Computed values

Task: estimate the RPBE result for interstitial C at the coincidence interface of tetragonal MoSi2(110) with β-Si3N4(0001) (one solute atom per 0.53 nm², matched at 3:1 surface cells, rotated by 29.9°, Si3N4 strained by 3.1% and 2.8%) (remark: the same calculation in r2SCAN missed its lab check; an idealized interface, with no sites tried inside the Si3N4; the fracture surfaces are metastable).
Answer: Rice-Wang change in the work of separation per solute atom (negative if embrittling) (solute on the MoSi2 fracture surface) 0.75 eV

Task: estimate the HSEsol result for a vacancy of Al in α-Al2O3 in R-3c (in its lowest form at each charge) (remark: not checked against measurements).
Answer: relaxation volume (charge -1, Fermi level at the valence band top) 4.3 Å³ and relaxation volume (charge -1, Fermi level at the conduction band bottom) -3.7 Å³

Q: What does RPBE on rescaled r²SCAN geometries give for a freestanding 1.21-nm-diameter nanowire oriented along the [110] direction of AlIr in Pm-3m, no. 221 (36 atoms per repeat, as Al18Ir18, 300 K, current along the wire) (remark: not checked against measurements; functionals differ widely on its moments)?
A: The ballistic conductance (Fermi level shifted by -0.2 eV) is 8.83 G₀, the ballistic conductance (Fermi level shifted by -0.1 eV) is 10.1 G₀, the ballistic conductance (Fermi level shifted by +0.1 eV) is 8.30 G₀ and the ballistic conductance (Fermi level shifted by +0.2 eV) is 6.80 G₀.

Task: estimate the r²SCAN result for Ir on Si's site in beta-Si3N4 in P63/m (net spin 1 μB at charge 0 and 2 μB at charge -1) (remark: the spin is unsure; from an extrapolated curve; such barriers missed their lab check, and real ones can be far lower).
Answer: classical capture barrier from the configuration-coordinate curves (electron capture at charge 0) 1.99 eV and classical capture barrier from the configuration-coordinate curves (hole capture at charge -1) 1.01 eV

Q: What does optB88-vdW//r²SCAN+rVV10 give for (diethylamino)trimethylsilane adsorbed on methylated a-SiO2 (SiOCH model) with 2.8 Si-CH3 and 1.4 OH per nm² (1.45 nm² cell) (remark: not checked against measurements; one patch of a glass that a learned potential made; the slab may have a lower form)?
A: The molecular adsorption energy (negative if bound) is -1.06 eV.

Task: estimate the LAK + Landauer transport result for S at the Σ3 (110) twist grain boundary in bcc Mo (substituting for Mo, 1.19 solute atoms per nm²) (remark: the same calculation in r2SCAN missed its lab check on pure metals' clean boundaries; may not be converged).
Answer: specific resistance added to the clean boundary's 0.215 fΩ m², specific resistance 1.01 fΩ m², mean electron reflection probability 52.8 % and Landauer conductance per area 0.5248 ×10¹⁵ S/m²

Q: What does HISS + transition-state theory with a kT/h prefactor give for a regular O atom near the interface of amorphous Al2O3 on amorphous InGaZnO4 (3.1 Å into the amorphous Al2O3 from interface 2, total charge +1, reaction: O-H → H on another O, sought towards the channel's middle) (remark: one path at one site in one model; may include a change elsewhere in the stack; the products have a lower arrangement; not checked against measurements)?
A: The log10 of the zero-point-corrected reverse rate per second (at 125 °C) is 9.7 and the log10 of the zero-point-corrected reverse rate per second (at 400 °C) is 11.3.

Task: estimate the RPBE on rescaled rev-vdW-DF2 geometries result for the Sn_Si defect at a site 2.1 Å beneath the Ru/Si-terminated (110) surface of CsCl-structured RuSi (remark: the same calculation in rev-vdW-DF2 missed its lab check on pure metals).
Answer: substitution energy (Sn taken from solid α-Sn, Si returned to solid Si) 2.33 eV and segregation energy (from the like site 4.2 Å deep, negative if this site is favored) 0.00 eV

Task: estimate the ωB97M-V/SMD//B3LYP-D4 result for the splitting of the silicon model compound Si(SiH3)2(OH)-SiH3 at the Si-Si bond by the NH2O⁻ anion in water (3 further explicit waters, etchant at 1 mol/L, associative path) (remark: this method missed its lab check).
Answer: gas-phase electronic part of the Gibbs energy barrier at 25 °C 31.5 kJ/mol, continuum solvation part of the Gibbs energy barrier at 25 °C 10.9 kJ/mol, zero-point part of the Gibbs energy barrier at 25 °C -7.0 kJ/mol, thermal enthalpy part of the Gibbs energy barrier at 25 °C 0.2 kJ/mol and entropic (-TΔS) part of the Gibbs energy barrier at 25 °C 0.6 kJ/mol

Q: What does transition-state theory on ωB97M-V//r²SCAN+rVV10 give for the reaction O-[C4H12NSi]* + Hf(OtBu)4 → O-Hf(OtBu)3* + [C4H12NSi]OtBu (Hf(OtBu)4 = tetrakis(tert-butoxo)hafnium) at a full inhibitor layer of bis(dimethylamino)dimethylsilane (bound by SiMe2(NMe2)2 + H* → SiC4H12N* + C2H7N; 1.7 per nm²) on a-HfO2 (6.7 OH/nm²) (1.19 nm² cell, gas at 10 Pa) (remark: not checked against measurements; crowded by its periodic images; from a constrained structure, not a true saddle; one patch of a glass that a learned potential made; the separated products may be too high; with estimated vibrations)?
A: The log10 of the net rate per site in s⁻¹, ignoring competing reactions (150 °C) is -15.6, the log10 of the net rate per site in s⁻¹, ignoring competing reactions (250 °C) is -13.4 and the log10 of the net rate per site in s⁻¹, ignoring competing reactions (350 °C) is -12.0.

Q: What does PBE0-D3(BJ)//ωB97X-D3(BJ) give for gaseous RuCl3Br (name: bromotrichlororuthenium) (remark: not checked against measurements)?
A: The anion vertical detachment energy is 4.53 eV.

Task: estimate the r²SCAN+rVV10 result for TaCl5 on hydroxylated monoclinic ZrO2(-111) with 4.5 bridging OH per nm² (coverage 0.75 per nm², intact) (remark: a bond of the surface opens).
Answer: deformation energy of the surface 2.88 eV, deformation energy of the adsorbate 1.54 eV, interaction energy of the deformed adsorbate and surface -7.37 eV, nonlocal dispersion term of the adsorption energy -0.63 eV, zero-point energy change on adsorption 0.02 eV and highest harmonic wavenumber of the adsorbate 370 cm-1

Task: estimate the rev-vdW-DF2 result for cyclo[C(CC)CHCHCCHCH] adsorbed on Ru(10-11) (remark: this method missed its lab check).
Answer: formation energy (against CH4(g) and H2(g)) 7.25 eV

Task: estimate the DD-PBE0 on r²SCAN+rVV10 geometries result for Al-doped rutile TiO2 with 2 Al replacing Ti and 1 O vacancy per 8 formula units (lowest arrangement found, (110) film strained 50% of the way to the lattice of MoO2, space group Cm) (remark: not checked against measurements).
Answer: computed band gap 3.75 eV

Q: What does r²SCAN on HSE06 geometries give for a vacancy of Si in 3C-SiC in F-43m (3C polytype, charge +1, spin 1/2, about C2v symmetry, nucleus: Si with 4 C at 1.87 to 1.90 Å, 3.72 Å from the atom with the most spin, mean of 2 alike) (remark: a lower, rearranged state exists; the state is in doubt; may be spin-contaminated; the isotropic part lacks core polarization)?
A: The isotropic ²⁹Si hyperfine coupling a is -15.0 MHz and the axial ²⁹Si hyperfine coupling b (A∥ = a + 2b) is -1.30 MHz.

Task: estimate the harmonic transition-state theory on optB88-vdW//rev-vdW-DF2 result for BHOC(CF3)(CHC(CF3)(O))(ads) → BOC(CF3)(CHC(CF3)(O))(ads) + H(ads) on Ir(211) (remark: the same calculation in rev-vdW-DF2 missed its lab check on barriers).
Answer: log10 of the forward rate constant in s⁻¹ (200 °C) 8.0, log10 of the forward rate constant in s⁻¹ (300 °C) 9.0, log10 of the forward rate constant in s⁻¹ (400 °C) 9.7 and log10 of the backward rate constant in s⁻¹ (300 °C, per site at unit coverages) -0.4

Task: estimate the PBE0-D3(BJ) result for gaseous B(SiH3)3.
Answer: dipole moment 0.10 D, HOMO energy -7.99 eV, computed HOMO-LUMO gap 4.84 eV, zero-point energy 201.5 kJ/mol, standard entropy at 298 K 390 J/(mol K) and harmonic wavenumber of the strongest infrared band 875 cm-1

Task: estimate the LAK + Boltzmann transport with a constant relaxation time result for NiPdSi in P-62m (r2SCAN structure) (remark: the same calculation in r2SCAN missed its lab check on Hall coefficients for a constant mean free path; the mean Hall coefficient's sign depends on the scattering that is assumed).
Answer: ordinary weak-field Hall coefficient at 295 K (negative if electron-like) (field along a) 3.41 ×10⁻¹⁰ m³/C, ordinary weak-field Hall coefficient at 295 K (negative if electron-like) (field along c) -10.3 ×10⁻¹⁰ m³/C and ordinary weak-field Hall coefficient at 295 K (negative if electron-like) (averaged over directions) -1.18 ×10⁻¹⁰ m³/C

Q: What does HSE06 give for the N_O-Al_Zn complex in ZnGaInO4 in P2/m, no. 10 (Ga and Zn ordered in rows, charge +1, spin 1/2, on the O site with 2 Ga and 2 Zn at a mean 2.03 Å, about Cs symmetry, nucleus: N with 1 Al at 1.91 Å and 2 Ga at 1.96 to 1.97 Å, part of the defect and with the most spin)?
A: The principal ¹⁴N hyperfine value (smallest in size) is -8.32 MHz, the principal ¹⁴N hyperfine value (middle in size) is -8.91 MHz, the principal ¹⁴N hyperfine value (largest in size) is 110 MHz and the core-polarization part of the isotropic ¹⁴N hyperfine coupling is -40.1 MHz.

Task: estimate the B3LYP-D4/C-PCM result for the aqueous oxidation of the Si-Si bond of SiH-Si under the dimer of a nine-atom cage cut from Si(100) and capped with H (a cluster model of silicon) by H2O2 (3 further explicit waters, etchant at 1 mol/L, multistep oxidation) (remark: this method missed its lab check).
Answer: Gibbs energy rise at 25 °C (between the two points that set ωB97M-V's barrier) 125.0 kJ/mol

Q: What does DD-RSH-CAM give for the Sc_Al defect in AlN (remark: less sure for a partly filled d or f shell)?
A: The transition level above valence band (+1/0) is 0.35 eV and the transition level below conduction band (+1/0) is 6.05 eV.

Task: estimate the HSE06 result for vanadium (V, which isn't a vacancy) on W's site in 2H-WS2 in P63/mmc (remark: this method missed its lab check on levels).
Answer: zero phonon line (electron capture at charge 0) 1.41 eV, relaxation energy (electron capture at charge 0) 0.01 eV, emission peak if radiative (electron capture at charge 0) 1.40 eV and emission width at 300 K (electron capture at charge 0) 0.05 eV

Task: estimate the transition-state theory on rev-vdW-DF2//r²SCAN+rVV10 result for the reaction Cl* + H* → HCl(g) (recombinative desorption) at neighbouring atoms of two dimers in one row (Si-Cl and Si-H) on otherwise adsorbate-free Si0.75Ge0.25(001) 2×1 surface, epitaxially strained to Si (−1.0%) (2.36 nm² cell) (remark: r2SCAN+rVV10 missed its lab check on barriers; one random arrangement of the alloy; the products lie above the transition state; the saddle may be that of another motion).
Answer: log10 of the rate constant of crossing the barrier in s⁻¹ (400 °C) -1.4, log10 of the rate constant of crossing the barrier in s⁻¹ (600 °C) 2.2, log10 of the rate constant of crossing the barrier in s⁻¹ (800 °C) 4.5 and log10 of the rate constant of crossing the barrier in s⁻¹ (1000 °C) 6.1

Task: estimate the HSE06 ΔSCF on r²SCAN geometries result for an O atom (neighbours Ga at 1.95 Å (which has 5 O), Ga at 2.11 Å (4 O), In at 2.15 Å (5 O), In at 2.22 Å (5 O); 2.49 Å from the defect) at an O vacancy holding two H (charge 0; as two H on metals; the missing O was bonded to 3 In and 1 Ga; nearest metals Ga at 1.9 Å, In at 2.2 Å, In at 2.3 Å, In at 2.5 Å and In at 3.4 Å) in In-Ga-O in the amorphous phase (In:Ga at. ratio 2:1) (remark: not checked against measurements; a learned potential made the glass).
Answer: core-level O 1s binding-energy shift (relative to its element's mean in the defect-free film) 0.12 eV